Calculations on the aqueous cleavage of the Si-O bond of Si(OSiH3)(OH)2-OSiH3 (a cluster model of SiO2) by acid hydrolysis with H3O⁺ (2 further explicit waters, etchant at 1 mol/L, associative path) with ωB97M-V/SMD//B3LYP-D4 (remark: this method missed its lab check; probably too high, as the hydronium must stay beside the bond) yield a Gibbs energy of the reactant complex relative to the separated reactants (25 °C) of 25.7 kJ/mol, a Gibbs energy of the first transition state relative to the separated reactants (Si-O forms and H transfer, 25 °C) of 80.9 kJ/mol, a Gibbs energy of the intermediate relative to the separated reactants (adduct, 25 °C) of 72.4 kJ/mol, a Gibbs energy of the second transition state relative to the separated reactants (Si-O breaks and H transfer, 25 °C) of 82.8 kJ/mol and a Gibbs energy of the product complex relative to the separated reactants (25 °C) of 47.0 kJ/mol.
Calculations on Ge-Ge bond cleavage in GeH2(OH)-GeH3 (a cluster model of germanium) by NH2O⁻ in aqueous solution (explicit solvation by 3 further H2O, 1 mol dm⁻³ etchant, by an associative mechanism) with PBE0-D3(BJ)/SMD//B3LYP-D4 (remark: this method missed its lab check) yield a Gibbs energy of the reactant complex relative to the separated reactants (25 °C) of 3.9 kJ/mol, a Gibbs energy of the first intermediate relative to the separated reactants (adduct, 25 °C) of 10.5 kJ/mol, a Gibbs energy of the second transition state relative to the separated reactants (Ge-Ge breaks, 25 °C) of 66.2 kJ/mol, a Gibbs energy of the second intermediate relative to the separated reactants (with the bond broken and a new group on the center, 25 °C) of 50.3 kJ/mol, a Gibbs energy of the third transition state relative to the separated reactants (H transfer, 25 °C) of 76.6 kJ/mol and a Gibbs energy of the product complex relative to the separated reactants (25 °C) of 17.5 kJ/mol.
Calculations on the aqueous cleavage of the Si-Si bond of SiH-Si at a corner of a ten-atom silicon cage capped with H, as on a (111) face (a cluster model of silicon), by OH⁻ with N(CH3)4⁺ (associative route in 1 M pre-associated etchant with 3 extra explicit solvent waters) with r2SCAN-D4/SMD//B3LYP-D4 (remark: this method missed its lab check) yield a Gibbs energy of the reactant complex relative to the separated reactants (25 °C) of 29.8 kJ/mol, a Gibbs energy of the first transition state relative to the separated reactants (Si-O forms, 25 °C) of 52.8 kJ/mol, a Gibbs energy of the first intermediate relative to the separated reactants (adduct, 25 °C) of 32.0 kJ/mol, a Gibbs energy of the second intermediate relative to the separated reactants (with the bond broken and a new group on the center, 25 °C) of 33.8 kJ/mol, a Gibbs energy of the third transition state relative to the separated reactants (H transfer, 25 °C) of 40.6 kJ/mol and a Gibbs energy of the product complex relative to the separated reactants (25 °C) of -39.9 kJ/mol.
Calculations on the aqueous cleavage of the Si-N bond of Si(OPO(OH)2)(OH)2-NHSiH3 (a cluster model of nitride in phosphoric acid) by two HF (associative route in 1 M pre-associated etchant with 3 extra explicit solvent waters) with ωB97M-V/C-PCM//B3LYP-D4 (remark: this method missed its lab check) yield a Gibbs energy of the reactant complex relative to the separated reactants (25 °C) of 0.7 kJ/mol, a Gibbs energy of the first transition state relative to the separated reactants (Si-F forms, 25 °C) of 33.3 kJ/mol, a Gibbs energy of the first intermediate relative to the separated reactants (adduct, 25 °C) of 4.7 kJ/mol, a Gibbs energy of the second transition state relative to the separated reactants (H transfer, 25 °C) of 11.2 kJ/mol, a Gibbs energy of the second intermediate relative to the separated reactants (adduct, 25 °C) of -39.5 kJ/mol and a Gibbs energy of the third transition state relative to the separated reactants (Si-N breaks, 25 °C) of -12.8 kJ/mol.
With r2SCAN-D4/SMD//B3LYP-D4, we obtain for H3PO4-mediated Si–N bond cleavage in the Si(OH)3-NHSiH3 cluster model of SiN_x in water (without additional explicit water molecules, etchant 1 mol L⁻¹, associative route) (remark: this method missed its lab check) a Gibbs energy of the reactant complex relative to the separated reactants (25 °C) of 9.4 kJ/mol, a Gibbs energy of the first transition state relative to the separated reactants (Si-O forms, 25 °C) of 24.5 kJ/mol, a Gibbs energy of the intermediate relative to the separated reactants (adduct, 25 °C) of -8.4 kJ/mol, a Gibbs energy of the second transition state relative to the separated reactants (Si-N breaks, 25 °C) of 2.7 kJ/mol and a Gibbs energy of the product complex relative to the separated reactants (25 °C) of -52.1 kJ/mol.
With r2SCAN-D4/SMD//B3LYP-D4, we obtain for the aqueous cleavage of the Si-H bond of SiH2(CH3)-H (a cluster model of hydrogen-rich SiC or SiCO) by water (direct reaction in pure water with 3 more waters included explicitly, no intermediate adduct) (remark: this method missed its lab check) a Gibbs energy of the reactant complex relative to the separated reactants (25 °C) of 17.3 kJ/mol, a Gibbs energy of the transition state relative to the separated reactants (Si-O forms, Si-H breaks and 4 H transfers, 25 °C) of 118.4 kJ/mol and a Gibbs energy of the product complex relative to the separated reactants (25 °C) of -53.2 kJ/mol.
Calculations on the hydrolysis of the Si-Si bond in SiF3-SiH2OH (a cluster model of silicon) in aqueous solution (microsolvated by 3 additional waters, in pure water, associative channel) with PBE0-D3(BJ)/SMD//B3LYP-D4 (remark: this method missed its lab check) yield a Gibbs energy of the reactant complex relative to the separated reactants (25 °C) of 15.6 kJ/mol, a Gibbs energy of the first transition state relative to the separated reactants (Si-O forms and H transfer, 25 °C) of 30.7 kJ/mol, a Gibbs energy of the first intermediate relative to the separated reactants (adduct, 25 °C) of 4.7 kJ/mol, a Gibbs energy of the second transition state relative to the separated reactants (Si-Si breaks, 25 °C) of 93.0 kJ/mol, a Gibbs energy of the second intermediate relative to the separated reactants (with the bond broken and a new group on the center, 25 °C) of 68.1 kJ/mol and a Gibbs energy of the third transition state relative to the separated reactants (2 H transfers, 25 °C) of 92.2 kJ/mol.
Calculations on the aqueous reaction Si(NH2)(OH)2-NHSiH3 + H2F3⁻ (Si–N scission, SiN_x cluster model) (explicit solvation by 3 further H2O, 1 mol dm⁻³ etchant, by an associative mechanism) with ωB97M-V/C-PCM//B3LYP-D4 (remark: this method missed its lab check) yield a Gibbs energy of the reactant complex relative to the separated reactants (25 °C) of 5.0 kJ/mol, a Gibbs energy of the first transition state relative to the separated reactants (Si-F forms, 25 °C) of 23.4 kJ/mol, a Gibbs energy of the first intermediate relative to the separated reactants (adduct, 25 °C) of -32.8 kJ/mol, a Gibbs energy of the second transition state relative to the separated reactants (H transfer, 25 °C) of 10.3 kJ/mol, a Gibbs energy of the second intermediate relative to the separated reactants (adduct, 25 °C) of -20.1 kJ/mol and a Gibbs energy of the third transition state relative to the separated reactants (Si-N breaks, 25 °C) of 0.6 kJ/mol.
Calculations on H2PO4⁻-induced splitting of Si(CH3)3-NHSiH3 (SiCN model cluster) at its Si–N bond under aqueous conditions (3 extra explicit H2O, [etchant] = 1 M, direct route, no adduct) with PBE0-D3(BJ)/SMD//B3LYP-D4 (remark: this method missed its lab check) yield a Gibbs energy of the reactant complex relative to the separated reactants (25 °C) of 13.1 kJ/mol, a Gibbs energy of the transition state relative to the separated reactants (Si-O forms and Si-N breaks, 25 °C) of 88.2 kJ/mol and a Gibbs energy of the product complex relative to the separated reactants (25 °C) of -29.1 kJ/mol.
With ωB97M-V/C-PCM//B3LYP-D4, we obtain for the aqueous cleavage of the Si-O bond of Si(NH2)2(OH)-OSiH3 (a cluster model of silicon oxynitride) by two HF (3 further explicit waters, etchant at 1 mol/L, its parts already together, associative path) (remark: this method missed its lab check) a Gibbs energy of the reactant complex relative to the separated reactants (25 °C) of -8.4 kJ/mol, a Gibbs energy of the first transition state relative to the separated reactants (Si-F forms and H transfer, 25 °C) of 14.9 kJ/mol, a Gibbs energy of the first intermediate relative to the separated reactants (adduct, 25 °C) of -44.6 kJ/mol, a Gibbs energy of the second transition state relative to the separated reactants (2 H transfers, 25 °C) of -26.5 kJ/mol, a Gibbs energy of the second intermediate relative to the separated reactants (adduct, 25 °C) of -61.7 kJ/mol and a Gibbs energy of the third transition state relative to the separated reactants (Si-O forms and H transfer, 25 °C) of -22.6 kJ/mol.
Calculations on zinc–oxygen bond breaking in Zn(OH)(H2O)2–OGa(OH)2(H2O) on reaction with H3PO4 in water (cluster model of an oxide of indium, gallium, zinc or tin, for example IGZO or ITO) (3 additional explicit waters, etchant concentration 1 mol/L, via initial coordination of the entering group to the metal) with r2SCAN-D4/SMD//B3LYP-D4 (remark: this method missed its lab check; includes the metal's uptake of water; the metal may hold too few waters; forms with a further bridge, which can be much lower, were left out) yield a Gibbs energy of the reactant complex relative to the separated reactants (25 °C) of -63.7 kJ/mol, a Gibbs energy of the first transition state relative to the separated reactants (Zn-O forms, 25 °C) of -52.3 kJ/mol, a Gibbs energy of the intermediate relative to the separated reactants (with the bond whole and a new group other than water on the metal, 25 °C) of -81.5 kJ/mol and a Gibbs energy of the product complex relative to the separated reactants (25 °C) of -73.1 kJ/mol.
Calculations on H3O⁺-promoted hydrolysis of the Si–F bond of Si(OH)3-F in aqueous acid (explicit solvation by 4 further H2O, 1 mol dm⁻³ etchant, by an associative mechanism) with PBE0-D3(BJ)/SMD//B3LYP-D4 (remark: this method missed its lab check; probably too high, as the hydronium must stay beside the bond) yield a Gibbs energy of the reactant complex relative to the separated reactants (25 °C) of 14.0 kJ/mol, a Gibbs energy of the first transition state relative to the separated reactants (Si-O forms, 25 °C) of 48.4 kJ/mol, a Gibbs energy of the intermediate relative to the separated reactants (adduct, 25 °C) of 42.2 kJ/mol, a Gibbs energy of the second transition state relative to the separated reactants (Si-F breaks and 3 H transfers, 25 °C) of 87.3 kJ/mol and a Gibbs energy of the product complex relative to the separated reactants (25 °C) of 41.5 kJ/mol.
Calculations on HF2⁻-induced Si–O bond scission in Si(CH3)(OH)2–OSiH3 (low-k OSG cluster model) in aqueous solution (explicit solvation by 2 further H2O, 1 mol dm⁻³ etchant, by an associative mechanism) with ωB97M-V/C-PCM//B3LYP-D4 (remark: this method missed its lab check) yield a Gibbs energy of the reactant complex relative to the separated reactants (25 °C) of 11.5 kJ/mol, a Gibbs energy of the first transition state relative to the separated reactants (Si-F forms, 25 °C) of 57.4 kJ/mol, a Gibbs energy of the intermediate relative to the separated reactants (adduct, 25 °C) of 39.5 kJ/mol, a Gibbs energy of the second transition state relative to the separated reactants (Si-O breaks and H transfer, 25 °C) of 50.3 kJ/mol and a Gibbs energy of the product complex relative to the separated reactants (25 °C) of 10.4 kJ/mol.
Calculations on neutral Si–N hydrolysis of SiF3-NHSiH3 (Si3N4 cluster model) in water (microsolvated by 2 additional waters, in pure water, associative channel) with PBE0-D3(BJ)/SMD//B3LYP-D4 (remark: this method missed its lab check) yield a Gibbs energy of the reactant complex relative to the separated reactants (25 °C) of 18.2 kJ/mol, a Gibbs energy of the first transition state relative to the separated reactants (Si-O forms, 25 °C) of 24.7 kJ/mol, a Gibbs energy of the first intermediate relative to the separated reactants (adduct, 25 °C) of 7.8 kJ/mol, a Gibbs energy of the second transition state relative to the separated reactants (Si-O forms, 25 °C) of 48.9 kJ/mol, a Gibbs energy of the second intermediate relative to the separated reactants (adduct, 25 °C) of 47.4 kJ/mol and a Gibbs energy of the third transition state relative to the separated reactants (Si-O breaks and H transfer, 25 °C) of 47.7 kJ/mol.
Calculations on splitting of Si(CH3)(OH)2–OSiH3 (a cluster mimicking low-k organosilica) at the Si–O bond by H3PO4 under aqueous conditions (explicit solvation by 2 further H2O, 1 mol dm⁻³ etchant, by an associative mechanism) with ωB97M-V/C-PCM//B3LYP-D4 (remark: this method missed its lab check) yield a Gibbs energy of the reactant complex relative to the separated reactants (25 °C) of 9.2 kJ/mol, a Gibbs energy of the first transition state relative to the separated reactants (Si-O forms, 25 °C) of 68.2 kJ/mol, a Gibbs energy of the intermediate relative to the separated reactants (adduct, 25 °C) of 56.5 kJ/mol, a Gibbs energy of the second transition state relative to the separated reactants (Si-O breaks and 3 H transfers, 25 °C) of 77.1 kJ/mol and a Gibbs energy of the product complex relative to the separated reactants (25 °C) of 16.6 kJ/mol.
Calculations on H2O2/HF oxidation of the Ge-H bond in the germanium cluster model GeH2(GeH3)-H, in water (concerted oxidation pathway, 3 extra explicit waters, 1 mol L⁻¹ pre-associated etchant) with ωB97M-V/C-PCM//B3LYP-D4 (remark: this method missed its lab check) yield a Gibbs energy of the reactant complex relative to the separated reactants (25 °C) of 39.1 kJ/mol and a Gibbs energy of the product complex relative to the separated reactants (25 °C) of -329.2 kJ/mol.